First-principles data

Task: estimate the HLE17 result for the (110) surface of Sc3AuAl2 (P4/mmm) (4.8 Å film).
Answer: electron work function 3.62 eV

Q: What does GGA-PBEsol give for a Bi atom occupying a vanadium lattice site (Bi_{V}) in monoclinic ScVO₄ (C2/c, #15) (1 in 4) (remark: doubtful: two programs disagree under PBEsol)?
A: The energy of substitution is 6.19 eV.